Relaxed structures from a DFT study of an adatom of Al on the S face on free-standing monolayer WSSe (Janus 2H)

They can include metastable forms and reference structures, such as a clean host or a free molecule. Learned potentials proposed many of the starting structures, and made any amorphous part.

A slab (AlS36Se36W36, charge -1), relaxed in r2SCAN+rVV10:
109
Lattice="19.4011 0 0 -9.7005 16.8018 0 0 0 19" pbc="T T F"
Se 8.039 15.832 6.927
Se 0.032 1.824 7.127
Se 16.183 1.848 7.07
Se 3.263 1.88 7.074
Se 6.482 1.871 7.065
Se 9.709 1.863 7.063
Se 12.939 1.858 7.066
Se -1.611 4.637 7.079
Se 1.618 4.661 7.063
Se 4.865 4.672 7.065
Se 8.092 4.668 7.061
Se 11.325 4.664 7.063
Se 14.562 4.65 7.073
Se -3.23 7.46 7.068
Se 0 7.454 7.075
Se 3.235 7.461 7.069
Se 6.472 7.472 7.063
Se 9.705 7.471 7.062
Se 12.938 7.466 7.066
Se -4.852 10.269 7.069
Se -1.619 10.263 7.067
Se 1.616 10.263 7.068
Se 4.849 10.268 7.065
Se 8.083 10.272 7.066
Se 11.312 10.28 7.074
Se -6.486 13.083 7.079
Se -3.242 13.07 7.075
Se -0.002 13.064 7.068
Se 3.237 13.067 7.066
Se 6.478 13.075 7.085
Se 9.696 13.086 7.071
Se -8.108 15.915 7.133
Se -4.852 15.867 7.064
Se -1.618 15.867 7.068
Se 1.618 15.861 7.063
Se 4.869 15.874 7.089
W 12.917 0.002 8.77
W 3.311 0.055 8.787
W 1.706 2.834 8.786
W 4.878 2.812 8.772
W 8.099 2.802 8.76
W 11.323 2.798 8.762
W 14.545 2.781 8.772
W 17.773 2.783 8.78
W -3.229 5.593 8.77
W 0.005 5.585 8.775
W 3.231 5.598 8.768
W 6.481 5.608 8.76
W 9.706 5.601 8.759
W 12.941 5.598 8.763
W -4.85 8.398 8.765
W -1.617 8.397 8.766
W 1.619 8.397 8.765
W 4.853 8.401 8.763
W 8.088 8.402 8.762
W 11.321 8.401 8.763
W -6.468 11.205 8.77
W -3.234 11.198 8.766
W -0.004 11.196 8.764
W 3.233 11.201 8.764
W 6.465 11.184 8.77
W 9.686 11.203 8.773
W -4.858 14.008 8.775
W -1.616 13.999 8.765
W 1.619 13.996 8.764
W 4.844 13.994 8.769
W 11.3 13.994 8.78
W 8.087 14.083 8.776
W 9.478 16.679 8.783
W -3.233 16.795 8.768
W 0.004 16.796 8.762
W 6.557 16.756 8.776
S 0.03 1.84 10.266
S 16.159 1.848 10.31
S 3.292 1.897 10.326
S 6.494 1.868 10.295
S 9.709 1.864 10.29
S 12.928 1.863 10.299
S -1.618 4.655 10.304
S 1.627 4.684 10.321
S 4.869 4.684 10.294
S 8.094 4.669 10.289
S 11.322 4.666 10.29
S 14.554 4.657 10.294
S -3.232 7.465 10.297
S 0.001 7.463 10.294
S 3.238 7.468 10.294
S 6.473 7.471 10.291
S 9.705 7.467 10.29
S 12.937 7.465 10.292
S -4.849 10.265 10.297
S -1.618 10.264 10.295
S 1.616 10.265 10.293
S 4.846 10.262 10.297
S 8.081 10.26 10.3
S 11.314 10.269 10.294
S -6.475 13.069 10.304
S -3.234 13.066 10.294
S -0.001 13.063 10.293
S 3.231 13.064 10.298
S 6.469 13.064 10.286
S 9.685 13.064 10.31
S -8.094 15.905 10.264
S -4.826 15.864 10.321
S -1.611 15.866 10.294
S 1.611 15.861 10.298
S 4.855 15.871 10.281
S 8.002 15.811 10.491
Al 0.087 0.051 12.073

A slab (AlS36Se36W36, charge -1), relaxed in HSE06:
109
Lattice="19.3317 0 0 -9.6658 16.7417 0 0 0 19" pbc="T T F"
Se 7.994 15.773 6.91
Se 9.675 1.859 7.047
Se 12.893 1.854 7.05
Se 1.614 4.646 7.048
Se 8.065 4.656 7.046
Se 11.286 4.651 7.048
Se 6.448 7.449 7.047
Se 9.671 7.448 7.048
Se 4.828 10.232 7.049
Se 8.053 10.239 7.05
Se 3.218 13.019 7.048
Se -4.835 15.816 7.048
Se 1.61 15.806 7.048
Se 0.038 1.809 7.124
Se 16.126 1.84 7.058
Se 3.259 1.881 7.061
Se 6.462 1.867 7.05
Se -1.603 4.617 7.066
Se 14.511 4.634 7.059
Se 4.848 4.662 7.05
Se -3.22 7.433 7.055
Se -0.002 7.426 7.061
Se 3.222 7.439 7.052
Se 12.891 7.442 7.051
Se -4.839 10.236 7.055
Se -1.617 10.227 7.053
Se 1.606 10.227 7.052
Se 11.269 10.249 7.06
Se -6.468 13.044 7.066
Se -3.235 13.026 7.061
Se -0.006 13.018 7.052
Se 6.448 13.026 7.072
Se 9.658 13.045 7.059
Se -1.613 15.812 7.052
Se 4.841 15.814 7.073
Se -8.083 15.871 7.127
W 12.869 0.004 8.749
W 8.072 2.796 8.74
W 11.283 2.79 8.741
W 3.22 5.585 8.748
W 6.458 5.593 8.74
W 9.674 5.585 8.739
W 12.894 5.579 8.743
W -4.833 8.37 8.746
W -1.614 8.368 8.747
W 1.611 8.369 8.745
W 4.832 8.374 8.742
W 8.058 8.376 8.742
W 11.279 8.376 8.743
W 6.438 11.144 8.749
W -3.225 11.16 8.747
W -0.006 11.157 8.744
W 3.216 11.161 8.744
W 1.608 13.946 8.743
W 4.817 13.942 8.749
W -1.613 13.952 8.745
W -3.218 16.737 8.748
W 0.002 16.738 8.742
W 3.307 0.065 8.77
W 1.711 2.831 8.769
W 4.866 2.809 8.753
W 14.493 2.771 8.753
W 17.712 2.774 8.764
W -3.215 5.573 8.751
W 0.005 5.565 8.757
W -6.446 11.171 8.751
W 9.647 11.166 8.753
W -4.844 13.963 8.757
W 8.045 14.03 8.758
W 11.258 13.951 8.764
W 9.417 16.602 8.767
W 6.513 16.693 8.758
S 0.037 1.824 10.238
S -8.071 15.863 10.236
S 16.099 1.839 10.286
S 3.291 1.9 10.304
S 6.475 1.864 10.271
S 9.675 1.86 10.266
S 12.881 1.857 10.277
S -1.61 4.638 10.283
S 14.502 4.641 10.271
S 1.625 4.673 10.3
S 4.852 4.675 10.271
S 8.067 4.657 10.265
S 11.282 4.652 10.266
S -3.222 7.438 10.273
S -0.001 7.437 10.271
S 3.225 7.446 10.271
S 6.449 7.449 10.267
S 9.67 7.444 10.266
S 12.889 7.441 10.269
S -4.835 10.232 10.273
S -1.614 10.229 10.272
S 1.606 10.229 10.27
S 4.824 10.227 10.273
S 8.049 10.226 10.277
S 11.271 10.237 10.27
S -6.454 13.028 10.283
S -3.225 13.022 10.271
S -0.004 13.018 10.27
S 3.211 13.015 10.276
S 6.437 13.015 10.262
S 9.644 13.022 10.286
S -4.806 15.812 10.3
S -1.605 15.811 10.271
S 1.603 15.806 10.273
S 4.826 15.809 10.26
S 7.953 15.75 10.471
Al 0.085 0.049 12.09

A slab (AlS36Se36W36, charge -2, net moment 1 μB), relaxed in r2SCAN+rVV10:
109
Lattice="19.4011 0 0 -9.7005 16.8018 0 0 0 19" pbc="T T F"
Se 16.135 1.876 6.953
Se 3.232 1.859 7.128
Se 6.468 1.863 7.137
Se 9.709 1.859 7.128
Se 12.956 1.868 7.145
Se 1.627 4.667 7.147
Se 4.858 4.665 7.134
Se 8.092 4.66 7.13
Se 11.325 4.66 7.129
Se 14.561 4.659 7.13
Se -3.228 7.453 7.132
Se -0.001 7.462 7.124
Se 3.239 7.466 7.133
Se 6.472 7.462 7.125
Se 9.707 7.461 7.131
Se 12.942 7.458 7.132
Se -4.85 10.265 7.14
Se -1.618 10.263 7.138
Se 1.618 10.266 7.133
Se 4.852 10.263 7.129
Se 8.086 10.262 7.132
Se 11.317 10.267 7.142
Se -3.238 13.068 7.136
Se 0.001 13.069 7.136
Se 3.236 13.069 7.124
Se 6.469 13.053 7.137
Se 9.7 13.073 7.134
Se -4.858 15.872 7.148
Se -1.614 15.867 7.136
Se 1.632 15.869 7.134
Se -0.02 1.887 7.175
Se -1.603 4.631 7.161
Se -6.476 13.076 7.154
Se -8.106 15.884 7.164
Se 4.895 15.877 7.17
Se 8.067 15.867 7.163
W 3.237 0.021 8.848
W 6.473 -0.001 8.836
W 9.709 -0.001 8.83
W 12.938 -0.001 8.832
W 16.188 0.207 8.837
W 17.582 2.693 8.837
W 1.68 2.817 8.847
W 4.847 2.79 8.836
W 8.094 2.791 8.828
W 11.309 2.802 8.831
W 14.648 2.761 8.831
W 0.036 5.624 8.841
W 3.247 5.603 8.833
W 6.48 5.601 8.826
W 9.707 5.594 8.827
W 12.932 5.594 8.83
W 16.167 5.596 8.832
W -1.61 8.39 8.831
W 1.606 8.399 8.829
W 4.862 8.397 8.825
W 8.084 8.391 8.825
W 11.326 8.391 8.831
W 14.555 8.391 8.831
W -3.233 11.205 8.833
W 0.002 11.201 8.829
W 3.232 11.207 8.827
W 6.467 11.188 8.833
W 9.7 11.204 8.837
W 12.933 11.196 8.838
W 8.083 13.939 8.844
W -4.843 14.002 8.842
W -1.623 13.998 8.832
W 1.627 13.999 8.831
W 4.854 13.951 8.84
W 19.387 0.001 8.854
W 11.292 13.996 8.852
S 12.951 1.874 10.343
S -1.611 4.634 10.33
S 4.887 15.88 10.325
S -0.031 1.93 10.357
S 3.256 1.871 10.396
S 6.477 1.867 10.36
S 9.706 1.861 10.362
S 1.641 4.684 10.366
S 4.867 4.667 10.357
S 8.092 4.661 10.354
S 11.321 4.663 10.359
S 14.553 4.656 10.354
S -3.229 7.459 10.361
S 0.002 7.475 10.372
S 3.239 7.474 10.354
S 6.473 7.462 10.356
S 9.705 7.46 10.354
S 12.94 7.458 10.359
S -4.847 10.261 10.36
S -1.615 10.264 10.356
S 1.618 10.267 10.356
S 4.845 10.258 10.355
S 8.086 10.251 10.359
S 11.318 10.257 10.361
S 6.462 13.034 10.373
S 9.699 13.048 10.391
S -6.466 13.063 10.366
S -3.23 13.064 10.367
S 0.002 13.068 10.356
S 3.228 13.06 10.372
S -8.076 15.867 10.389
S -4.842 15.87 10.368
S -1.608 15.865 10.36
S 1.627 15.867 10.36
S 8.022 15.855 10.369
S 16.118 1.884 10.554
Al 19.275 0.086 12.047

A slab (AlS36Se36W36, charge -2, net moment 1 μB), relaxed in r2SCAN+rVV10:
109
Lattice="19.4011 0 0 -9.7005 16.8018 0 0 0 19" pbc="T T F"
Se -8.051 15.843 6.907
Se 3.23 1.844 7.101
Se 6.467 1.86 7.095
Se 9.696 1.859 7.092
Se 12.925 1.864 7.099
Se 16.151 1.871 7.112
Se 1.611 4.634 7.108
Se -1.615 4.658 7.091
Se 4.84 4.652 7.093
Se 8.081 4.661 7.091
Se 11.313 4.665 7.089
Se 14.544 4.669 7.099
Se -3.234 7.462 7.099
Se 0 7.453 7.105
Se 3.23 7.456 7.102
Se 6.466 7.463 7.099
Se 9.7 7.466 7.092
Se 12.934 7.467 7.093
Se -4.847 10.268 7.088
Se -1.618 10.265 7.098
Se 1.618 10.262 7.095
Se 4.853 10.269 7.102
Se 8.087 10.276 7.094
Se 11.318 10.265 7.095
Se -6.499 13.076 7.131
Se -3.247 13.071 7.101
Se -0.002 13.063 7.099
Se 3.242 13.067 7.105
Se 6.487 13.082 7.107
Se 9.712 13.076 7.101
Se -4.877 15.886 7.131
Se -1.619 15.858 7.088
Se 1.616 15.863 7.099
Se 4.854 15.864 7.091
Se -0.023 1.82 7.15
Se 8.109 15.904 7.152
W 6.5 0.008 8.8
W 16.097 0.033 8.815
W 1.639 2.779 8.807
W 4.872 2.796 8.8
W 8.084 2.795 8.791
W 11.305 2.802 8.79
W 14.531 2.806 8.801
W 17.715 2.837 8.815
W -3.222 5.598 8.798
W -0.009 5.581 8.803
W 3.233 5.585 8.798
W 6.458 5.588 8.79
W 9.7 5.596 8.786
W 12.921 5.603 8.79
W -4.848 8.406 8.791
W -1.618 8.398 8.795
W 1.615 8.4 8.796
W 4.849 8.396 8.793
W 8.085 8.407 8.791
W 11.317 8.397 8.791
W -3.239 11.198 8.795
W 0.005 11.193 8.793
W 3.229 11.195 8.796
W 6.475 11.202 8.798
W 9.709 11.179 8.8
W 12.939 11.163 8.8
W -4.854 13.999 8.802
W -1.621 14 8.795
W 1.614 13.997 8.795
W 4.857 14.012 8.803
W 8.107 13.984 8.807
W -8.116 14.137 8.803
W -9.466 16.662 8.802
W -6.607 16.753 8.803
W -0.008 16.79 8.791
W 3.236 16.785 8.798
S -0.02 1.832 10.294
S 3.254 1.846 10.333
S 6.479 1.866 10.328
S 9.697 1.859 10.318
S 12.913 1.863 10.321
S 16.123 1.887 10.345
S 1.619 4.651 10.329
S 4.849 4.66 10.328
S 8.082 4.665 10.316
S 11.31 4.666 10.319
S 14.539 4.68 10.321
S -3.236 7.468 10.322
S 0 7.461 10.322
S 3.232 7.461 10.321
S 6.468 7.461 10.316
S 9.698 7.462 10.316
S 12.934 7.467 10.318
S -4.843 10.261 10.333
S -1.616 10.265 10.322
S 1.616 10.262 10.326
S 4.851 10.264 10.321
S 8.085 10.264 10.327
S 11.32 10.251 10.328
S -6.495 13.068 10.299
S -3.239 13.066 10.326
S -0.002 13.061 10.322
S 3.235 13.063 10.322
S 6.477 13.066 10.33
S 9.722 13.053 10.334
S -4.868 15.886 10.299
S -1.611 15.858 10.333
S 1.61 15.862 10.322
S 8.1 15.896 10.293
S -1.624 4.681 10.351
S 4.829 15.86 10.351
S -8.024 15.827 10.568
Al 19.291 0.06 12.093

A slab (AlS36Se36W36, net moment 1 μB), relaxed in HSE06:
109
Lattice="19.3317 0 0 -9.6658 16.7417 0 0 0 19" pbc="T T F"
Se 0.022 1.837 7.044
Se 3.246 1.874 6.99
Se 6.456 1.865 6.978
Se 9.673 1.861 6.973
Se 12.892 1.858 6.979
Se 16.116 1.856 6.993
Se -1.607 4.633 6.995
Se 1.614 4.65 6.982
Se 14.504 4.646 6.984
Se 4.843 4.658 6.978
Se 8.062 4.654 6.972
Se 11.283 4.652 6.974
Se -3.22 7.437 6.981
Se -0.001 7.433 6.985
Se 3.223 7.44 6.977
Se 6.448 7.446 6.973
Se 9.67 7.445 6.974
Se 12.891 7.442 6.977
Se -4.835 10.234 6.981
Se -1.614 10.229 6.977
Se 1.608 10.228 6.975
Se 4.83 10.23 6.974
Se 8.056 10.235 6.979
Se 11.276 10.237 6.984
Se -6.457 13.033 6.994
Se -3.229 13.024 6.985
Se -0.004 13.019 6.975
Se 3.219 13.019 6.977
Se 6.441 13.017 6.99
Se 9.665 13.029 6.993
Se -8.064 15.843 7.044
Se -4.832 15.814 6.981
Se -1.611 15.812 6.977
Se 1.608 15.809 6.974
Se 4.828 15.811 6.989
Se 8.016 15.789 6.967
W 3.289 0.047 8.697
W 9.669 0 8.668
W 1.685 2.825 8.697
W 4.858 2.804 8.68
W 8.068 2.796 8.667
W 11.28 2.792 8.669
W 14.496 2.787 8.681
W 17.703 2.788 8.697
W -3.221 5.58 8.679
W 0.004 5.575 8.684
W 3.223 5.587 8.675
W 6.455 5.589 8.667
W 9.671 5.583 8.667
W 12.89 5.583 8.671
W -4.833 8.371 8.673
W -1.612 8.371 8.673
W 1.612 8.371 8.671
W 4.834 8.373 8.668
W 8.058 8.373 8.669
W 11.28 8.371 8.671
W -6.444 11.162 8.679
W -3.222 11.16 8.673
W -0.003 11.159 8.669
W 3.218 11.159 8.669
W 6.436 11.152 8.674
W 9.661 11.16 8.68
W 1.607 13.949 8.669
W 4.823 13.945 8.677
W 8.044 13.944 8.691
W 11.266 13.937 8.697
W -4.835 13.958 8.684
W -1.61 13.952 8.671
W -3.216 16.739 8.675
W 3.21 16.739 8.674
W 6.433 16.736 8.691
W 9.546 16.673 8.714
S 0.023 1.87 10.2
S 3.276 1.891 10.228
S 6.469 1.864 10.198
S 9.672 1.861 10.194
S 12.88 1.859 10.201
S 16.09 1.861 10.219
S -1.614 4.655 10.212
S 1.625 4.676 10.221
S 4.849 4.67 10.198
S 8.063 4.655 10.193
S 11.278 4.652 10.194
S 14.495 4.652 10.201
S -3.222 7.443 10.201
S 0.001 7.444 10.199
S 3.226 7.447 10.197
S 6.448 7.445 10.194
S 9.668 7.441 10.194
S 12.889 7.441 10.198
S -4.831 10.229 10.201
S -1.611 10.231 10.199
S 1.608 10.23 10.195
S 4.825 10.226 10.198
S 8.05 10.224 10.201
S 11.277 10.227 10.201
S -6.441 13.016 10.212
S -3.218 13.021 10.199
S -0.002 13.019 10.195
S 3.211 13.015 10.198
S 6.425 13.002 10.204
S 9.657 13.003 10.219
S -8.035 15.827 10.2
S -4.803 15.811 10.221
S -1.603 15.812 10.197
S 1.603 15.807 10.198
S 4.807 15.805 10.204
S 7.967 15.761 10.279
Al 0.03 0.016 12.033

A slab (AlS36Se36W36, charge -1, net moment 2 μB), relaxed in HSE06:
109
Lattice="19.3317 0 0 -9.6658 16.7417 0 0 0 19" pbc="T T F"
Se 3.228 1.864 7.017
Se 6.446 1.861 7.012
Se 9.666 1.86 7.002
Se 12.886 1.861 7.012
Se 16.104 1.864 7.017
Se -1.612 4.647 7.026
Se 1.612 4.647 7.026
Se 4.835 4.652 7.012
Se 8.055 4.651 7.005
Se 11.277 4.651 7.005
Se 14.497 4.652 7.012
Se -3.222 7.442 7.01
Se 0 7.44 7.009
Se 3.222 7.442 7.009
Se 6.444 7.441 7.002
Se 9.666 7.441 7.005
Se 12.888 7.441 7.002
Se -4.832 10.231 7.01
Se -1.611 10.231 7.009
Se 1.611 10.231 7.009
Se 4.832 10.231 7.009
Se 8.055 10.229 7.012
Se 11.277 10.229 7.012
Se -6.447 13.023 7.026
Se -3.223 13.022 7.009
Se 0 13.022 7.009
Se 3.223 13.022 7.009
Se 6.447 13.023 7.025
Se 9.666 13.014 7.017
Se -4.836 15.814 7.026
Se -1.61 15.811 7.01
Se 1.61 15.811 7.009
Se 4.835 15.814 7.025
Se 0 1.858 7.06
Se -8.057 15.813 7.061
Se 8.057 15.813 7.06
W -0.001 0.001 8.747
W 3.245 0.032 8.723
W 6.452 0.002 8.704
W 9.666 0.006 8.697
W 12.879 0.002 8.704
W 16.087 0.032 8.723
W 1.65 2.795 8.723
W 4.838 2.793 8.707
W 8.062 2.79 8.697
W 11.269 2.79 8.697
W 14.494 2.794 8.706
W 17.682 2.794 8.723
W -3.227 5.587 8.704
W 0 5.592 8.709
W 3.227 5.587 8.704
W 6.448 5.588 8.697
W 9.666 5.581 8.694
W 12.884 5.588 8.697
W -1.607 8.371 8.699
W 1.607 8.371 8.699
W 4.838 8.368 8.697
W 8.051 8.364 8.697
W 11.281 8.365 8.697
W 14.494 8.368 8.697
W -6.441 11.154 8.704
W -3.22 11.165 8.699
W 0 11.161 8.697
W 3.22 11.165 8.699
W 6.441 11.154 8.704
W 9.666 11.156 8.707
W -4.824 13.946 8.71
W -1.613 13.948 8.699
W 1.613 13.948 8.699
W 4.824 13.946 8.709
W 8.07 13.916 8.723
W 11.261 13.916 8.723
S 0 1.908 10.244
S 6.456 1.865 10.223
S 9.666 1.861 10.222
S 12.875 1.865 10.222
S -1.619 4.668 10.23
S 1.619 4.668 10.23
S 4.843 4.659 10.222
S 8.057 4.652 10.217
S 11.274 4.652 10.217
S 14.489 4.659 10.222
S -3.224 7.448 10.221
S 0 7.45 10.227
S 3.224 7.448 10.221
S 6.445 7.441 10.222
S 9.666 7.438 10.217
S 12.887 7.44 10.222
S -4.828 10.226 10.221
S -1.61 10.232 10.22
S 1.61 10.232 10.219
S 4.828 10.226 10.221
S 8.053 10.218 10.222
S 11.279 10.218 10.223
S -6.433 13.006 10.23
S -3.215 13.017 10.227
S 0 13.02 10.219
S 3.215 13.017 10.226
S 6.433 13.006 10.23
S -8.015 15.789 10.243
S -4.814 15.81 10.23
S -1.604 15.81 10.221
S 1.604 15.81 10.221
S 4.814 15.81 10.23
S 8.014 15.788 10.243
S 3.252 1.878 10.252
S 16.079 1.878 10.251
S 9.665 12.986 10.252
Al 0 0 11.998

A slab (AlS36Se36W36, charge -1), relaxed in HSE06:
109
Lattice="19.3317 0 0 -9.6658 16.7417 0 0 0 19" pbc="T T F"
Se 16.061 1.889 6.925
Se -0.006 1.872 7.108
Se 3.214 1.859 7.088
Se 6.443 1.86 7.086
Se 9.673 1.858 7.084
Se 12.898 1.854 7.084
Se -1.598 4.6 7.122
Se 8.064 4.647 7.076
Se 11.286 4.646 7.075
Se 14.511 4.647 7.083
Se 1.625 4.658 7.087
Se 4.84 4.652 7.081
Se -3.214 7.431 7.079
Se -0.001 7.438 7.076
Se 3.226 7.444 7.077
Se 6.45 7.438 7.076
Se 9.674 7.436 7.076
Se 12.895 7.437 7.082
Se -4.832 10.231 7.085
Se -1.612 10.23 7.084
Se 1.61 10.232 7.078
Se 4.833 10.227 7.077
Se 8.058 10.226 7.08
Se 11.278 10.234 7.086
Se -6.453 13.029 7.097
Se -3.228 13.026 7.088
Se 0.001 13.025 7.084
Se 3.224 13.025 7.076
Se 6.445 13.007 7.087
Se 9.664 13.032 7.088
Se -8.079 15.828 7.112
Se -4.842 15.818 7.098
Se -1.611 15.813 7.086
Se 1.624 15.812 7.08
Se 4.884 15.827 7.122
Se 8.044 15.813 7.107
W 3.221 0.016 8.796
W 6.447 0.003 8.782
W 12.887 0.002 8.776
W 19.323 0.007 8.802
W 16.137 0.21 8.782
W 17.553 2.663 8.783
W 1.654 2.827 8.789
W 4.834 2.79 8.782
W 8.059 2.79 8.774
W 11.283 2.796 8.775
W 14.544 2.765 8.776
W -3.222 5.582 8.776
W 0.044 5.599 8.785
W 3.235 5.589 8.776
W 6.457 5.58 8.77
W 9.674 5.577 8.77
W 12.887 5.575 8.774
W -4.825 8.367 8.774
W -1.61 8.367 8.775
W 1.607 8.375 8.771
W 4.837 8.369 8.769
W 8.062 8.362 8.77
W 11.28 8.368 8.773
W 6.444 11.147 8.776
W -6.443 11.158 8.781
W -3.222 11.164 8.777
W 0.001 11.162 8.773
W 3.217 11.165 8.771
W 9.668 11.162 8.781
W 4.839 13.905 8.785
W 8.045 13.898 8.789
W 11.264 13.948 8.795
W -4.836 13.955 8.787
W -1.612 13.952 8.778
W 1.615 13.954 8.776
W 0.008 16.738 8.775
S -0.019 1.917 10.315
S 3.237 1.872 10.327
S 6.451 1.864 10.305
S 9.673 1.86 10.298
S 12.893 1.859 10.296
S -1.607 4.608 10.263
S 8.065 4.65 10.298
S 11.281 4.65 10.303
S 14.503 4.648 10.296
S 1.639 4.676 10.314
S 4.848 4.657 10.301
S -3.216 7.435 10.303
S 6.45 7.438 10.295
S 9.673 7.435 10.297
S 12.893 7.437 10.297
S 0.004 7.451 10.31
S 3.227 7.451 10.297
S -4.829 10.226 10.302
S -1.609 10.23 10.299
S 1.611 10.232 10.299
S 4.827 10.223 10.297
S 8.058 10.216 10.3
S 11.279 10.224 10.303
S -6.442 13.015 10.311
S -3.221 13.021 10.306
S 0.002 13.022 10.299
S 3.215 13.015 10.311
S 6.438 12.986 10.314
S 9.664 13.004 10.325
S -8.05 15.811 10.334
S -4.826 15.815 10.312
S -1.605 15.812 10.303
S 1.619 15.811 10.305
S 4.873 15.831 10.263
S 7.998 15.801 10.314
S 16.047 1.897 10.471
Al 19.192 0.077 12.075

A slab (AlS36Se36W36, charge +1), relaxed in rev-vdW-DF2:
109
Lattice="19.4273 0 0 -9.7137 16.8245 0 0 0 19" pbc="T T F"
Se 0.001 1.865 6.943
Se 3.24 1.869 6.92
Se 6.477 1.87 6.909
Se 9.715 1.87 6.904
Se 12.953 1.87 6.908
Se 16.189 1.87 6.919
Se -1.62 4.669 6.919
Se 1.621 4.668 6.919
Se 4.858 4.672 6.909
Se 8.096 4.673 6.902
Se 11.333 4.674 6.902
Se 14.57 4.674 6.909
Se -3.238 7.477 6.908
Se 0 7.473 6.912
Se 3.238 7.476 6.908
Se 6.476 7.476 6.904
Se 9.714 7.477 6.903
Se 12.951 7.478 6.904
Se -4.858 10.282 6.908
Se -1.62 10.281 6.908
Se 1.619 10.281 6.907
Se 4.857 10.281 6.908
Se 8.095 10.28 6.91
Se 11.332 10.281 6.91
Se -6.48 13.086 6.921
Se -3.241 13.088 6.912
Se 0 13.087 6.908
Se 3.242 13.088 6.911
Se 6.481 13.086 6.919
Se 9.714 13.083 6.92
Se -8.097 15.89 6.943
Se -4.859 15.892 6.92
Se -1.619 15.891 6.908
Se 1.621 15.891 6.907
Se 4.861 15.893 6.919
Se 8.099 15.891 6.943
W 3.25 0.013 8.643
W 6.481 0.002 8.629
W 9.715 0.002 8.622
W 12.949 0.003 8.627
W 16.179 0.014 8.642
W 1.638 2.806 8.643
W 4.865 2.807 8.631
W 8.098 2.806 8.621
W 11.332 2.806 8.621
W 14.564 2.809 8.63
W 17.792 2.807 8.643
W 0 5.605 8.633
W 3.243 5.609 8.628
W 6.479 5.608 8.621
W 9.714 5.608 8.618
W 12.949 5.609 8.621
W 16.185 5.611 8.628
W -1.62 8.412 8.624
W 1.62 8.411 8.624
W 4.859 8.41 8.622
W 8.095 8.408 8.621
W 11.332 8.409 8.622
W 14.569 8.411 8.622
W -3.239 11.216 8.625
W 0 11.216 8.623
W 3.239 11.215 8.624
W 6.475 11.21 8.628
W 9.713 11.206 8.632
W 12.951 11.211 8.629
W -4.858 14.021 8.634
W -1.618 14.022 8.625
W 1.619 14.022 8.624
W 4.859 14.021 8.633
W 8.101 14.003 8.643
W 11.327 14.002 8.644
W 0.001 -0.002 8.656
S 0.001 1.899 10.189
S 3.261 1.881 10.187
S 6.487 1.873 10.169
S 9.715 1.872 10.164
S 12.943 1.874 10.168
S 16.169 1.882 10.186
S -1.627 4.684 10.176
S 1.627 4.684 10.176
S 4.866 4.679 10.169
S 8.098 4.675 10.162
S 11.33 4.675 10.162
S 14.562 4.68 10.169
S -3.241 7.481 10.167
S 0 7.48 10.167
S 3.241 7.48 10.166
S 6.478 7.475 10.164
S 9.714 7.473 10.163
S 12.95 7.476 10.164
S -4.855 10.277 10.167
S -1.618 10.282 10.165
S 1.619 10.281 10.165
S 4.854 10.277 10.167
S 8.092 10.27 10.17
S 11.333 10.27 10.17
S -6.469 13.072 10.177
S -3.234 13.084 10.168
S 0.001 13.086 10.165
S 3.236 13.084 10.167
S 6.469 13.072 10.176
S 9.713 13.06 10.188
S -8.068 15.874 10.189
S -4.842 15.891 10.177
S -1.613 15.891 10.167
S 1.616 15.891 10.166
S 4.844 15.891 10.175
S 8.069 15.874 10.188
Al -9.71 16.822 12.098

A slab (AlS36Se36W36, net moment 1 μB), relaxed in rev-vdW-DF2:
109
Lattice="19.4273 0 0 -9.7137 16.8245 0 0 0 19" pbc="T T F"
Se 3.239 1.866 6.932
Se 6.472 1.869 6.938
Se 9.714 1.87 6.942
Se 12.955 1.869 6.938
Se 16.189 1.866 6.932
Se -1.626 4.665 6.944
Se 1.626 4.665 6.944
Se 4.855 4.672 6.936
Se 8.095 4.674 6.931
Se 11.332 4.674 6.931
Se 14.572 4.672 6.936
Se -3.24 7.476 6.935
Se 0 7.468 6.948
Se 3.24 7.476 6.935
Se 6.477 7.475 6.929
Se 9.714 7.474 6.929
Se 12.95 7.475 6.929
Se -4.859 10.283 6.936
Se -1.62 10.283 6.935
Se 1.62 10.283 6.935
Se 4.859 10.283 6.935
Se 8.092 10.28 6.936
Se 11.335 10.28 6.936
Se -6.478 13.086 6.942
Se -3.241 13.088 6.938
Se 0 13.084 6.935
Se 3.241 13.088 6.938
Se 6.478 13.086 6.943
Se -4.861 15.894 6.946
Se -1.623 15.89 6.94
Se 1.622 15.89 6.94
Se 4.861 15.894 6.946
Se 0 1.863 6.959
Se 9.714 13.09 6.96
Se -8.096 15.898 6.96
Se 8.096 15.897 6.959
W 9.714 5.607 8.648
W 12.946 5.611 8.65
W 8.092 8.409 8.649
W 11.336 8.409 8.649
W 14.566 8.408 8.65
W 3.24 0.024 8.67
W 6.476 0.003 8.658
W 12.95 0.003 8.658
W 16.188 0.023 8.67
W 1.653 2.801 8.665
W 4.855 2.802 8.659
W 8.092 2.81 8.653
W 11.336 2.81 8.653
W 14.572 2.802 8.659
W 17.775 2.802 8.665
W 0 5.59 8.661
W 3.243 5.61 8.655
W 6.481 5.611 8.65
W 16.184 5.61 8.655
W -1.624 8.416 8.653
W 1.624 8.416 8.654
W 4.862 8.409 8.65
W -3.237 11.218 8.652
W 0 11.215 8.652
W 3.237 11.218 8.653
W 6.476 11.212 8.656
W 9.714 11.198 8.659
W 12.951 11.212 8.656
W -8.087 14.017 8.67
W -4.859 14.016 8.661
W -1.622 14.02 8.654
W 1.622 14.02 8.654
W 4.859 14.016 8.661
W 8.088 14.017 8.67
W 0 16.822 8.655
W 9.712 16.822 8.678
S 0 1.901 10.215
S 3.255 1.879 10.227
S 6.481 1.872 10.198
S 9.714 1.873 10.191
S 12.947 1.872 10.198
S 16.173 1.878 10.227
S -1.632 4.678 10.202
S 1.632 4.678 10.202
S 4.864 4.679 10.196
S 8.097 4.677 10.193
S 11.33 4.677 10.193
S 14.563 4.678 10.196
S -3.242 7.479 10.194
S 0 7.475 10.19
S 3.242 7.479 10.195
S 6.479 7.476 10.195
S 9.714 7.475 10.19
S 12.949 7.475 10.194
S -4.856 10.277 10.193
S -1.619 10.283 10.195
S 1.619 10.283 10.195
S 4.856 10.277 10.193
S 8.09 10.27 10.197
S 11.337 10.27 10.197
S -6.47 13.072 10.206
S -3.237 13.083 10.2
S 0 13.084 10.194
S 3.237 13.083 10.2
S 6.47 13.072 10.207
S 9.714 13.068 10.203
S -8.071 15.885 10.222
S -4.849 15.891 10.203
S -1.619 15.888 10.197
S 1.619 15.888 10.197
S 4.849 15.891 10.203
S 8.071 15.884 10.224
Al 0.001 0.104 12.071
